DFT results

Within DFT-r2SCAN, Y(HSO4)3·H2O in P-1, #2 is found to have an EFG tensor eigenvalue Vzz for Y of 4.31 ×10²¹ V/m² and a ηQ(Y) of 0.63.
NdNi4B in P6/mmm, #191 was studied in DFT-r2SCAN, where its PDOS(EF) of neodymium 5d orbitals per eV per atom of Nd equals 0.33, its PDOS(EF) of nickel 3d orbitals per eV per atom of Ni equals 0.34 and its PDOS(EF) of boron 2p orbitals per eV per atom of B equals 0.20.
KAg3Br6 in Cmmm, #65 was studied in r2SCAN+rVV10, where its absorption cross section per unit volume of a small sphere in water from 400 to 700 nm equals 15 μm²/μm³ and its absorption cross section per unit volume of a small sphere in water from 700 to 1350 nm equals 16 μm²/μm³.
ordered Sr2.5Ca1.5Co3FeO12 in P1, #1 was studied in r2SCAN+U, where its avg. Bader charge (Sr) equals 1.63 e, its avg. Bader charge (Ca) equals 1.63 e, its avg. Bader charge (Co) equals 1.75 e, its avg. Bader charge (Fe) equals 1.96 e and its avg. Bader charge (O) equals -1.14 e.